Calculated properties

| crystal | symmetry | functional | result |
|---|---|---|---|
| FeTiTe | F-43m | DFT (r2SCAN) | lattice contribution to the thermal conductivity at 300 K, maximized over direction (Boltzmann equation, r2SCAN functional) 24.17 W/mK |
| Ag2ZnSnS4 | I-42m | Boltzmann equation in r2SCAN | relative coherence contribution to the lattice thermal conductivity at 300 K (BTE, r2SCAN) 9.33 %; anisotropy factor κ_lat(max)/κ_lat(min) at T = 300 K from the BTE with the r2SCAN meta-GGA 1.82; lowest directional κL at 300 K (r2SCAN, phonon BTE) 0.87 W/mK; mean relative spectral width of the phonon modes at 300 K from Boltzmann transport theory at the r²SCAN level 4.04 %; directionally averaged lattice thermal conductivity κL at 300 K from the r2SCAN phonon BTE 1.35 W/mK; r²SCAN κl,avg at T = 300 K and grain size d = 20 nm 0.863 W/mK |
| Zr5N2 | C2/c | DFT (r2SCAN) | ρph(300 K) along the best-conducting direction (r2SCAN) 80.98 μΩ-cm |
| Cr2C | P-31m | DFT (r2SCAN) | crystal density 6.15 g cm⁻³; E_hull (compound itself excluded from the hull) 21 meV atom⁻¹; cohesive energy Ec 4.84 eV/atom; D(EF) 0.27 per eV per atom |